Calculated properties

manganese vanadium oxide (MnV₄O₅) (space group P6₃/mmc); r²SCAN+U; crystallographic density D_x: 5.51 g/cc; decomposition energy ΔE_d (compound minus competing phases): 81 meV/atom
MgAl₂SbAsSe₄ (space group P3m1); vdW-DF3-opt2; crystallographic density D_x: 4.26 g/cc; decomposition energy ΔE_d (compound minus competing phases): 40 meV/atom
ScHg2Sn (space group Cmcm), (110) surface; r²SCAN+rVV10; surface energy per unit area: 0.77 J/m²
Rh2SiSe5 (space group C2/m); r²SCAN+rVV10; crystallographic density D_x: 6.19 g/cc; decomposition energy ΔE_d (compound minus competing phases): -28 meV/atom; cohesive energy E_c: 4.31 eV atom⁻¹
strontium scandium oxide (Sr₂Sc₂O₅) (space group Pnma); DFT (r2SCAN); crystallographic density D_x: 4.27 g/cc; decomposition energy ΔE_d (compound minus competing phases): 32 meV/atom; cohesive energy E_c: 6.34 eV atom⁻¹
copper nickel oxide (Cu₂Ni₅O₈) (space group P4/mnc); r²SCAN+U; V/N: 9.7 Å^3/atom
lanthanum copper nickel oxide (La₂CuNiO₅) (space group C2/c); r²SCAN+U; net magnetic moment μ: 0.00 μB/atom
Cr5CoGa3 (space group I4mm), double counting: fixed, bands: pbesol, kelvin: 600; PBEsol+DMFT at 600 K with a fixed double counting, paramagnetic; paramagnetic DMFT band gap: 0.0 eV; DFT+DMFT mass enhancement factor: 1.74; DMFT-calculated electronic heat capacity coefficient per f.u.: 40.5 mJ/(mol K²); largest dynamically screened local magnetic moment along a single axis in the paramagnetic phase (DMFT): 0.97 Bohr magnetons; maximum DMFT instantaneous local moment √⟨m_z²⟩: 2.25 Bohr magnetons
thallium chromium telluride (TlCrTe₂) (space group P-3m1), double counting: fixed, kelvin: 600; PBEsol+DMFT at 600 K with a fixed double counting, paramagnetic; paramagnetic DMFT band gap: 0.0 eV; largest dynamically screened local magnetic moment along a single axis in the paramagnetic phase (DMFT): 3.50 Bohr magnetons; maximum DMFT instantaneous local moment √⟨m_z²⟩: 3.69 Bohr magnetons
Cr₆Co₃NiSi₂C₂ (space group Pmm2); DFT (r2SCAN); net magnetic moment μ: 0.34 μB/atom
Sb2Po2Se (space group R-3m); r²SCAN+D4; K_0: 32 GPa
intermetallic RuIn₂ (space group Fddd); a learned potential, on a structure that the potential relaxed and DFT didn't; mean atomic volume of the structure optimised with a machine-learned potential and not with DFT: 17.93 Å^3/atom; ΔE_f with both energy and relaxation from an ML potential instead of DFT: -0.052 eV atom⁻¹; ΔE_MLIP vs. competing phases (MLIP-relaxed, not DFT-relaxed): 135 meV/atom